Computed values

Crystal	Space group	Theory	Remark	Energy relative to the composition-weighted average of Be5STe4 and Cd5STe4 in their Imm2 forms [meV atom⁻¹]
BeCd4STe4	#44	r2SCAN meta-GGA	doubtful: the cell and its end members may not have kept one structure	59.40